* cubic Ni3 P1 [#221], (110) facet, different cut, spin-unpolarized: PBE (remark: perhaps lowered by a distortion) surface energy 1.39 J/m2
* tetragonal Al1 Ge1 Pa2 Te2 [#115]: r2SCAN formation energy -0.66 eV/atom
* rhombohedral K1 Lu1 O2 [#166]: HSE06 calculated least direct gap 5.44 eV
* crystal of germanium grown at 420 °C with gallium impurities at a density of 10^20.29 cm⁻³: r2SCAN (remark: in holes, at the solubility limit) log10 of the doping limit per cm³ 20.60
* orthorhombic La2 O2 Pd1 Se2 [#71]: optB86b-vdW formation energy -2.39 eV/atom
* cubic Al2 Er1 [#227]: r2SCAN (remark: 4f moments left out) net magnetic moment 0.00 μB/atom; vs expt.: saturation moment per atom 2.35 μB
* hexagonal Ni3 Si1 Sn1 [#187]: r2SCAN formation energy -0.36 eV/atom
* trigonal B1 Br2 Tl1 Zr2 [#164], (0001) facet: r2SCAN surface energy 0.14 J/m2